Calculated properties

[r2SCAN] trigonal PtIrBaO₆ (P312, no. 149), -0.5% biaxial strain parallel to (0001): net magnetic moment μ = 0.33 μB/atom